orthorhombic Sr2FeAuS4 (space group Cmc21, No. 36)
functional: DFT (r2SCAN)
density: 4.41 g/cc
signed distance to the hull of all other phases (positive above): 82 meV per atom
energy of cohesion: 4.29 eV atom⁻¹

trigonal Rb2TiNbSe4 (space group P3m1, No. 156)
functional: r²SCAN+rVV10
density: 5.38 g/cc
signed distance to the hull of all other phases (positive above): 84 meV per atom
energy of cohesion: 4.29 eV atom⁻¹
total density of states (TDOS) at EF: 0.12 per eV per atom

monoclinic SrCaSc2O5 (space group C2/m, No. 12)
functional: DFT (r2SCAN)
density: 4.29 g/cc
signed distance to the hull of all other phases (positive above): 26 meV per atom
energy of cohesion: 6.43 eV atom⁻¹

rhombohedral CsVF3 (space group R-3m, No. 166)
functional: r²SCAN+U
density: 4.85 g/cc
signed distance to the hull of all other phases (positive above): -18 meV per atom

monoclinic CaY2HfSe6 (space group P21/c, No. 14)
functional: DFT (r2SCAN)
density: 4.98 g/cc
signed distance to the hull of all other phases (positive above): 8 meV per atom
energy of cohesion: 5.21 eV atom⁻¹

orthorhombic Ge2Si (space group Cmcm, No. 63)
functional: DFT (r2SCAN)
density: 4.40 g/cc
signed distance to the hull of all other phases (positive above): 21 meV per atom
energy of cohesion: 4.12 eV atom⁻¹

tetragonal Sr2NiN2 (space group I4/mmm, No. 139)
functional: r²SCAN+rVV10
density: 4.85 g/cc
signed distance to the hull of all other phases (positive above): -68 meV per atom
energy of cohesion: 4.45 eV atom⁻¹

monoclinic LaMgTiN3 (space group C2/c, No. 15)
functional: DFT (r2SCAN)
density: 5.45 g/cc
signed distance to the hull of all other phases (positive above): 8 meV per atom
energy of cohesion: 5.66 eV atom⁻¹

tetragonal FeCoAl3 (space group P4/mmm, No. 123)
functional: DFT (r2SCAN)
density: 5.36 g/cc
signed distance to the hull of all other phases (positive above): 37 meV per atom
energy of cohesion: 4.36 eV atom⁻¹
total density of states (TDOS) at EF: 0.29 per eV per atom

hexagonal Zn3As2 (space group P63mc, No. 186), no spin
functional: r²SCAN+rVV10
density: 5.75 g/cc
energy of cohesion: 2.39 eV atom⁻¹
total density of states (TDOS) at EF: 0.08 per eV per atom
observed: Zn3As2 (phase not stated): density = 5.609 g/cm³ (300 K, X-ray)

trigonal BaAlSn3 (space group P3, No. 143)
functional: DFT (r2SCAN)
density: 5.36 g/cc
signed distance to the hull of all other phases (positive above): 36 meV per atom
energy of cohesion: 3.46 eV atom⁻¹
total density of states (TDOS) at EF: 0.12 per eV per atom

orthorhombic PdGaF7 (space group Immm, No. 71)
functional: r²SCAN+rVV10
density: 4.83 g/cc
signed distance to the hull of all other phases (positive above): 291 meV per atom
energy of cohesion: 3.31 eV atom⁻¹